* vacuum-separated ZrO2 (-111) slab containing 6 cation layers and constructed from the monoclinic structure (space group P21/c), bare, doped with 2 Y for Zr and 1 O vacancy per 44 Å² cell, dopants in the second cation layer: r2SCAN+rVV10 (remark: this method missed its lab check; includes a move of the O vacancy to the surface) segregation energy from the film's middle (negative if favorable) -0.547 eV per Y
* SiC (P6_3mc, No. 186), Ge substituting for Si at the C-core basal-plane 90° Shockley partial, 4H polytype, Burgers vector 1/3⟨1-100⟩, line along ⟨11-20⟩, glide plane (0001), core structure: glide set, with the double-period reconstruction, one defect per 12.3 Å of line: dielectric-dependent r2SCAN hybrid on r2SCAN geometries (remark: the same calculation in r2SCAN missed its lab check in Si) binding energy to the dislocation (positive if they attract, charge 0) 0.28 eV
* hydroxylated m-HfO2(-111) termination (per nm²: 2.3 terminal OH, 2.3 μ-OH, 2.3 H2O), C atom (in C2H6In; bonded to 3 H and In; one of 2 alike) of the adsorbed product of the step O-H* + InMe3 → O-InMe2* + CH4, coverage 0.76 per nm²: r2SCAN+rVV10 (remark: the product may have lower forms) bond length C-H 1.09 Å, bond length C-In 2.15 Å, height above the adsorbate-free surface's top heavy atom 2.5 Å
* the reaction PH3* → PH2* + H* on Al-terminated Ni2Al3(10-11): optB88-vdW//rev-vdW-DF2 (remark: the same calculation in rev-vdW-DF2 missed its lab check) activation barrier from the adsorbed reactant 0.36 eV, energy of the transition state relative to the gas-phase reactant -0.38 eV
* gaseous PH2, name: phosphorus dihydride: binary-encounter-Bethe (BEB) theory on G0W0 levels//ωB97X-D3(BJ) (remark: this method missed its lab check) peak total electron-impact ionization cross section 4.76 Å²
* amorphous In-Ga-Zn-O (In:Ga:Zn = 5:1:6), O atom (bonded to 2 In and 2 Zn; 2.67 Å from the defect) at interstitial H (charge -1; as H on metal; nearest metals Zn at 1.6 Å, In at 2.0 Å, Zn at 2.4 Å, Zn at 2.6 Å and Zn at 3.2 Å): LAK on r2SCAN geometries (remark: such values missed their lab check; a learned potential made the glass; usually not the lowest form at this charge; includes a lasting rearrangement of the glass) quadrupole coupling C_Q of ¹⁷O 1.66 MHz
* vacuum-separated ZrO2 (101) slab containing 6 cation planes and constructed from the tetragonal structure (space group P42/nmc), indexed on a 3.6 × 3.6 × 5.2 Å cell, bare, doped with 1 Ba for Zr and 1 O vacancy per 45 Å² cell, dopants in the second cation layer: r2SCAN+rVV10 (remark: this method missed its lab check; includes the doped film's leaving its phase with the dopants in the middle) segregation energy from the film's middle (negative if favorable) -0.490 eV per Ba
* defect complex of an oxygen vacancy and an added chlorine atom near the a-HfO2/a-SiO2 heterointerface, 2.7 Å into the amorphous HfO2 from interface 1: HSE06 hybrid DFT (remark: one site in one model; the glass itself may hold the carrier; this method missed its lab check) transition level above valence band of amorphous HfO2 (0/-1) 4.82 eV, transition level above valence band of amorphous HfO2 (-1/-3) 5.06 eV